First-principles data

2H-SnS2 [P-3m1], Mn substituting for Sn, 1 in 9
functional: rVV10
substitutional energy: -0.22 eV

Hf5RhSb2 [I4/mcm]
functional: r2SCAN+SOC
DOS within ~0.4 eV of EF: 0.886 states/eV per atom